First-principles data

r²SCAN gives Ba3Ge4S (space group I4/mcm) a shear elastic modulus of 25 GPa and an E-modulus of 61 GPa.

r²SCAN gives HfTaCuGeSi2S (space group P4/nmm) a shear elastic modulus of 95 GPa and an E-modulus of 237 GPa.

r²SCAN predicts that O$_6$Ra$_4$Ti (space group R-3c) has a shear elastic modulus of 37 GPa and an E-modulus of 94 GPa.

r²SCAN predicts that Fe6CoAl (space group P4/mmm) has a shear elastic modulus of 91 GPa and an E-modulus of 232 GPa.